HSE06 with spin-orbit coupling run on ZrBiYPbO6 (P2/c) finished: valley splitting at the valence band maximum (HSE06) = 0.000 meV, Rashba contribution to the spin texture at the conduction band edge (HSE06) = 0.00 %, HSE06 Rashba fraction of the VBM spin texture = 0.00 %
HSE06 with spin-orbit coupling run on potassium cadmium trichloride (KCdCl3) (Pnma) finished: valley splitting at the valence band maximum (HSE06) = 0.000 meV
HSE06 with spin-orbit coupling run on silver cyanate (AgOCN) (P2_1/m) finished: valley splitting at the valence band maximum (HSE06) = 0.000 meV, Rashba contribution to the spin texture at the conduction band edge (HSE06) = 0.00 %, HSE06 Rashba fraction of the VBM spin texture = 0.00 %
HSE06 with spin-orbit coupling run on aluminum thiophosphate (AlPS4) (P-42c) finished: valley splitting at the valence band maximum (HSE06) = 0.000 meV, Rashba contribution to the spin texture at the conduction band edge (HSE06) = 0.00 %, HSE06 Rashba fraction of the VBM spin texture = 0.00 %
HSE06 with spin-orbit coupling run on gallium oxychloride (GaOCl) (Pca2_1) finished: valley splitting at the valence band maximum (HSE06) = 0.000 meV